DFT (r2SCAN) run on Ru in P63/mmc, free-standing 1.71 nm thick (0001) film, 8 atomic planes, ordered array of 7.9 H adatoms per nm² on the upper surface (remark: this method missed its lab check on elements' work functions) finished: average work function of the top and bottom surfaces = 5.03 eV
ωB97M-V//ωB97X-D3(BJ) run on protolytic ligand substitution of WCl6(g) with (CH3)2NNH2(g) that produces W(CH3N(CH3)NH)Cl5(g) and releases HCl(g) (remark: this method missed its lab check on activation energies) finished: Δ‡H at 298 K (singlet PES, referenced to separated reactants) = 52.1 kJ/mol
ωB97M-V//r²SCAN+rVV10 run on a-HfO2 with an OH site density of 6.7 sites/nm², reaction Hf(NMe2)4 → HfC8H24N4(H)* (in which the surface's O-H bond parts, with what it took from the surface in brackets; Hf(NMe2)4 = tetrakis(dimethylamido)hafnium) at a full inhibitor layer of 1,2,4-triazole (bound by triazole + OH* → C2H2N3* + H2O; 4.2 per nm²), less one molecule per cell,, 1.19 nm² surface unit cell (remark: not checked against measurements; one patch of a glass that a learned potential made; other bonds change too) finished: ΔE, separated reactants → adsorbed products = -2.06 eV
DD-r²SCAN run on wurtzite GaN, interstitial H (H_i), ground-state structure at each charge state q (remark: not checked against measurements) finished: lowest diagonal component of the elastic dipole tensor in its principal axes, for charge state +1 and a Fermi level at the valence band edge (positive if it swells the crystal) = 8.4 eV, elastic dipole P_mid (intermediate eigenvalue, positive for outward expansion of the crystal), charge +1, E_F = VBM = 8.4 eV, largest principal value of the elastic dipole tensor in charge state +1 with the Fermi level at the VBM (positive for lattice expansion) = 9.6 eV
a collision-limit estimate on ωB97M(2)//PBE0-D3(BJ) run on gas-phase reaction V(NtBu)(NEtMe)3 → V(NtBu)(NEtMe)2 + NEtMe (remark: not checked against measurements; far from the other functionals) finished: log10 of the upper-bound first-order rate constant (s⁻¹) in the high-pressure limit at 200 °C = -14.7, log10 of the upper-bound first-order rate constant (s⁻¹) in the high-pressure limit at 300 °C = -8.5, log10 of the upper-bound first-order rate constant (s⁻¹) in the high-pressure limit at 400 °C = -4.1
TASK on r²SCAN geometries run on Ta-substituted SnO2 (P42/mnm, Sn-site dopant fraction x = 6.25%, N_Ta = 1.7×10²¹ cm⁻³), periodic dopants in charge state q = 0, undoped lattice parameters from r2SCAN, w/o SOC (remark: not checked against measurements; dopant states pin the Fermi level, so the carrier count is an estimate) finished: mean energy of the second-lowest Ta d level in the conduction band (above the valence band edge) = 4.18 eV, bottom of the second-lowest Ta d level in the conduction band (above the valence band edge) = 4.08 eV, top of the second-lowest Ta d level in the conduction band (above the valence band edge) = 4.23 eV, filling of the second-lowest Ta d level in the conduction band = 2 %, share on Ta of the second-lowest Ta d level in the conduction band = 65 %
HSE06//r²SCAN+rVV10 run on a-Al2O3 with surface OH (rearranged structure) after OH → F exchange at 5.4 sites/nm², surface unit cell of 1.11 nm² (remark: a rebuilt layer, which a real surface needn't reach; one patch of a glass that a learned potential made) finished: change in the vacuum level from the unmodified surface, with potentials aligned deep in the slab = 1.69 eV
RPBE + dilute-defect thermodynamics run on PdSi in Pnma, Pd antisite on the Si site (Pd_Si) (remark: not checked against measurements) finished: apparent defect formation energy at 300 °C, stoichiometric composition = 1.60 eV, apparent defect formation energy at 300 °C, 0.2 at.% excess Pd = 0.11 eV, apparent defect formation energy at 300 °C, 0.2 at.% excess Si = 2.86 eV
scalar-relativistic r²SCAN run on an isolated pair of neutral Ti and Sr atoms, lowest electronic state found, spin-unrestricted finished: net unpaired electron count at an internuclear distance of 0.25 Å = 0.00, net unpaired electron count at an internuclear distance of 0.3 Å = 4, net unpaired electron count at an internuclear distance of 0.35 Å = 2, net unpaired electron count at an internuclear distance of 0.4 Å = 2, net unpaired electron count at an internuclear distance of 0.45 Å = 2, net unpaired electron count at an internuclear distance of 0.5 Å = 2
scalar-relativistic r²SCAN run on two-atom system of uncharged Al and Xe in free space, energetically lowest electronic state obtained finished: E_HOMO at R = 1.2 Å = -2.64 eV, E_HOMO at R = 1.3 Å = -2.60 eV, E_HOMO at R = 1.4 Å = -2.61 eV, E_HOMO at R = 1.5 Å = -2.63 eV, E_HOMO at R = 1.6 Å = -2.67 eV, E_HOMO at R = 1.8 Å = -2.74 eV
DFT (r2SCAN) run on amorphous InGaZnO4 with a low mass density of 5.24 g cm⁻³, Zn atom (bonded to 4 O; 3.77 Å from the defect) at an O vacancy holding one H (charge +1; as H on metal; the missing O was bonded to 1 Ga and 2 Zn; nearest metals Ga at 1.9 Å, Zn at 2.1 Å, Zn at 2.2 Å, Zn at 3.0 Å and Ga at 3.0 Å) (remark: not checked against measurements; a learned potential made the glass; includes a lasting rearrangement of the glass; without the cell's charged background, about 0.2 eV higher per unit of positive charge; with the core hole its sign may differ) finished: Zn 1s binding energy shift in the initial-state approximation, relative to the Zn mean in the pristine film = 0.35 eV, initial-state zinc 1s core-electron binding energy minus that of the same atom without the defect = 0.22 eV
RPBE//r²SCAN+rVV10 run on initially clean Mo(100) after adsorption of 30.3 F atoms per nm², reaction 1/2 F2(g) → F(surface), surface unit cell of 0.79 nm² (remark: r2SCAN+rVV10 missed its lab check; a rebuilt layer, which a real surface needn't reach; its electronic state is in doubt; r2SCAN+rVV10's magnetism here may be an artefact) finished: ΔE_r averaged over coverage from 0 to this value = -3.20 eV, mean reaction energy between 20.2 nm⁻² and this coverage = -2.94 eV
DFT (r2SCAN) run on polar Pca2₁ phase of HfO2 with 6.25 cat.% Mg and compensating vacancies on 3.12% of O sites, (001)-oriented film at 0% biaxial strain, single Hf30Mg2O62 special quasirandom structure (remark: not checked against measurements) finished: average low-frequency dielectric constant at constant strain = 21.2, out-of-plane static relative permittivity of the film, strain-clamped = 22.7, mean high-frequency relative permittivity = 4.57, static k value along the long a-axis at fixed strain = 18.7, ε_b at fixed strain (static) = 22.2, static k value along the polar c axis at fixed strain = 22.7
HISS run on a Ge dangling bond (backed by two Ge and one O) near the interface of SiO2 on Ge(001), 0.6 Å into the Ge from interface 1, total charge +1, reaction: Ge-H + H in a bond of the channel → bare Ge + H2 (remark: one path at one site in one model; an end point may not be fully relaxed; not checked against measurements) finished: energy of the initial state with respect to a lone neutral dangling bond, a free H2 molecule and a hole at the Ge VBM = -0.22 eV
rev-vdW-DF2 run on the reaction Al(acac)Cl2* → Al(acac)Cl* + Cl* on Al/Sc-terminated Al3Sc(111), acac: acetylacetonate (remark: this method puts whole depositions too far uphill) finished: reaction energy at infinite separation of the adsorbed species = 0.20 eV
r²SCAN+rVV10 run on amorphous SiO2 with 4.1 OH per nm², reaction O-H* + Ta(NMe2)5 → O-Ta(NMe2)4* + HNMe2 (Ta(NMe2)5 = pentakis(dimethylamido)tantalum) at a full inhibitor layer of acetic acid (bound by AcOH + OH* → C2H3O2* + H2O; 3.4 per nm²), 1.45 nm² cell (remark: not checked against measurements; one patch of a glass that a learned potential made; the slab has a lower form) finished: E_TS relative to the separated reactants = 0.60 eV, activation barrier relative to the adsorbed state = 1.39 eV, inhibitor-induced shift in transition-state energy (inhibited minus uninhibited surface, each at its best site) = 1.82 eV, reaction energy including product desorption, relative to the separated reactants = -0.19 eV
HSE06 on r²SCAN+rVV10 geometries run on (Y, Ta)-codoped t-HfO2 (P42/nmc) with dopants on 6.25% and 6.25% of cation sites, respectively, unstressed, disorder represented by a single Hf28Y2Ta2O64 quasirandom cell (remark: not checked against measurements; the tetragonal cell is distorted, and is tetragonal only on average) finished: theoretical band gap (counting any defect levels) = 5.52 eV
DFT (r2SCAN) run on amorphous Ga-Zn oxide (Ga:Zn = 1:1), Ga atom (bonded to 4 O; 3.00 Å from the defect) at interstitial H (charge -1; as H on metal; nearest metals Zn at 1.6 Å, Zn at 1.9 Å, Ga at 2.2 Å, Ga at 3.0 Å and Ga at 3.1 Å) (remark: such values missed their lab check; a learned potential made the glass; usually not the lowest form at this charge; the sign means little, as η is near 1) finished: ⁷¹Ga NMR quadrupolar coupling parameter C_Q = 12.9 MHz, η (EFG) = 0.92
rev-vdW-DF2 on r²SCAN+rVV10 geometries run on OSG (SiCOH) with a Si-CH2-Si to Si-O-Si ratio of 1:3 (Si32C16O48H32 cell), one Kr atom, most stable site in a single supercell, center 2.76 Å from the nearest unperturbed host atom, shortest guest–host distance d(Kr–H) = 2.89 Å (remark: not checked against measurements; the glass is a bond-switching model) finished: dissolution energy (referenced to the free gas, negative if favorable) = -0.29 eV
HSE06 + Boltzmann transport with a constant relaxation time run on Zr5Sn3B in P63/mcm, r2SCAN-relaxed structure (remark: the same calculation in r2SCAN missed its lab check on Hall coefficients for a constant mean free path; the mean Hall coefficient's sign depends on the scattering that is assumed; so anisotropic that a polycrystal's value can lie far from the mean) finished: 295 K ordinary Hall coeff. (low field, B along a, − for electrons, + for holes) = 0.562 ×10⁻¹⁰ m³/C, ordinary weak-field Hall coefficient at 295 K with the field along the c axis (negative for electron-like carriers) = 0.061 ×10⁻¹⁰ m³/C, directional mean of the ordinary Hall coefficient for ω_cτ ≪ 1 at 295 K (R_H < 0 for electrons) = 0.395 ×10⁻¹⁰ m³/C
r²SCAN+rVV10 run on a free-standing (101) film of 4 cation layers cut from rutile (P42/mnm) GeO2, bare (remark: not checked against measurements) finished: effective coordination number in cation layer 1 from the surface, averaged over both faces = 4.1, effective coordination number in cation layer 2 from the surface, averaged over both faces = 6.0
harmonic transition-state theory on r²SCAN+rVV10//rev-vdW-DF2 run on the reaction CCHCC* → CCHC* + C* on Rh(211) (remark: the same calculation in rev-vdW-DF2 missed its lab check on barriers; the slab's lower magnetic state isn't used) finished: log10 k_fwd (s⁻¹) at 200 °C = 3.6, log10 k_fwd (s⁻¹) at 300 °C = 5.3, log10 k_fwd (s⁻¹) at 400 °C = 6.5, base-10 logarithm of the per-site reverse rate constant in s⁻¹ at 300 °C and unit coverages = -1.3
LAK run on LaPdSb2 in P4/nmm, r2SCAN structure (remark: without dispersion, so weakly bound layers or chains may lie too far apart) finished: areal ballistic conductance for transport normal to the (001) plane = 0.197 ×10¹⁵ S/m², areal ballistic conductance for transport normal to the (100) plane = 0.494 ×10¹⁵ S/m², areal ballistic conductance for transport normal to the (110) plane = 0.477 ×10¹⁵ S/m², areal ballistic conductance for transport normal to the (101) plane = 0.459 ×10¹⁵ S/m², areal ballistic conductance for transport normal to the (111) plane = 0.458 ×10¹⁵ S/m²
rev-vdW-DF2 run on As substituting for one Cu atom at a depth of 2.1 Å in Cu(111) (remark: this method missed its lab check on pure metals) finished: E_form(As_Cu) with respect to AsH3(g) − 3/2 H2(g) and solid Cu = -0.53 eV, ΔE_seg (this site minus the equivalent site at 4.1 Å depth) = 0.00 eV
DFT (r2SCAN) run on amorphous Ga-Zn-O with Ga:Zn = 1:2, O atom (bonded to 2 Ga and 1 Zn; 3.75 Å from the defect) at an O vacancy (charge 0; the missing O was bonded to 1 Ga and 2 Zn; nearest metals Ga at 1.5 Å, Zn at 1.6 Å, Zn at 2.0 Å, Ga at 3.1 Å and Zn at 3.6 Å) (remark: not checked against measurements; a learned potential made the glass; with the core hole its sign may differ) finished: O 1s binding energy shift in the initial-state approximation, relative to the O mean in the pristine film = 0.35 eV, initial-state oxygen 1s core-electron binding energy minus that of the same atom without the defect = -0.03 eV
r²SCAN with half a core hole run on amorphous In-Ga-Zn oxide (In:Ga:Zn = 1:3:2), O atom (neighbours Ga at 1.85 Å (which has 4 O), Ga at 1.88 Å (4 O), In at 2.12 Å (5 O); 2.57 Å from the defect) at an O vacancy (charge 0; the missing O was bonded to 1 In, 1 Ga and 1 Zn; nearest metals Zn at 1.5 Å, Ga at 1.6 Å, In at 2.5 Å, Ga at 3.1 Å and Ga at 3.1 Å), 1 eV broadening, energy scale calibrated to ZnO's measured peak (remark: such values missed their lab check; a learned potential made the glass) finished: onset energy of the oxygen K-edge NEXAFS spectrum at the 0.25 Mb level = 531.81 eV, normalized first moment of the O K-edge XAS spectrum over 528–548 eV = 538.94 eV, O K-edge XAS peak position (1st of 3 peaks) = 535.0 eV, O K-edge XAS peak position (peak 2 of 3) = 538.3 eV, energy of the 3rd of 3 absorption maxima at the oxygen K edge = 546.9 eV
harmonic transition-state theory on RPBE//rev-vdW-DF2 run on the reaction Si3H8* → SiH3SiH2SiH2* + H* on Si-terminated tetragonal MoSi2(112) finished: base-10 logarithm of the per-site reverse rate constant in s⁻¹ at 300 °C and unit coverages = -0.9, base-10 logarithm of the reactive sticking coefficient at 300 °C = -11.0
unimolecular rate theory on ωB97M-V//PBE0-D3(BJ) run on gaseous CF3CHCHC(CF3)O, 10 Pa partial pressure, N2 buffer gas at 100 Pa (remark: this method missed its lab check on main-group rates; faster routes may be missing) finished: upper-limit log10 k_tot (k_tot in s⁻¹), single-step unimolecular dissociation, all channels, 100 °C = -25.7, upper-limit log10 k_tot (k_tot in s⁻¹), single-step unimolecular dissociation, all channels, 200 °C = -16.0, upper-limit log10 k_tot (k_tot in s⁻¹), single-step unimolecular dissociation, all channels, 300 °C = -9.6, upper-limit log10 k_tot (k_tot in s⁻¹), single-step unimolecular dissociation, all channels, 400 °C = -5.2, temperature giving an upper bound of 0.01 s⁻¹ on the total first-order rate constant for one-step unimolecular decomposition = 495 °C
r²SCAN-D4/SMD//B3LYP-D4 run on cleavage by aqueous HCl of the Hf–N bond in a Hf(OH)3-NHHf(OH)3 cluster modeling the oxidized surface of hafnium nitride, microsolvated by 3 additional H2O, c(preassociated etchant) = 1 mol/L, entering ligand first adds to the metal center (remark: this method missed its lab check; the change with temperature is unreliable; the metal has fewer neighbors than in many solids, so may react far more easily than its film; the metal may hold too few waters; ωB97M-V's barriers on metals are below measured ones; forms with a further bridge, which can be much lower, were left out) finished: log10 of the pseudo-first-order Eyring rate constant per bond in s⁻¹ at 80 °C and 1 mol/L preassociated etchant = 4.4
r²SCAN + spin-orbit coupling + Boltzmann transport with a constant relaxation time run on La2Al2I in P63/mmc, r2SCAN-relaxed structure (remark: the same calculation in r2SCAN missed its lab check on Hall coefficients for a constant mean free path; without dispersion, so weakly bound layers or chains may lie too far apart; the mean Hall coefficient's sign depends on the scattering that is assumed; so anisotropic that a polycrystal's value can lie far from the mean) finished: 295 K ordinary Hall coeff. (low field, B along a, − for electrons, + for holes) = 0.286 ×10⁻¹⁰ m³/C, ordinary weak-field Hall coefficient at 295 K with the field along the c axis (negative for electron-like carriers) = -3.24 ×10⁻¹⁰ m³/C, directional mean of the ordinary Hall coefficient for ω_cτ ≪ 1 at 295 K (R_H < 0 for electrons) = -0.890 ×10⁻¹⁰ m³/C
rev-vdW-DF2 run on reaction 3 Ir(acac)(CO)2(g) + 5 SiH3CH3(g) → Ir3Si5(s) + 3 CH3C(O)CHCCH2(g) + C2H4(g) + 9 CO(g) + 29/2 H2(g), acac: acetylacetonate (remark: this method missed its lab check, putting depositions too far uphill) finished: electronic energy change of the reaction, ΔE = 12.70 eV, Gibbs free energy of reaction at 200 °C and 1 bar partial pressure of each gas = -1.88 eV, Gibbs free energy of reaction at 300 °C and 1 bar partial pressure of each gas = -4.41 eV, Gibbs free energy of reaction at 400 °C and 1 bar partial pressure of each gas = -6.97 eV
PBE0-D3(BJ)//ωB97X-D3(BJ) run on the gas-phase ion-pair formation e⁻ + Mo(PhEt)(CO)2 → Mo(CO)2⁻ + PhEt⁺ + e⁻, PhEt: ethylbenzene (remark: not checked against measurements) finished: 0 K thermochemical limit for the reaction = 10.23 eV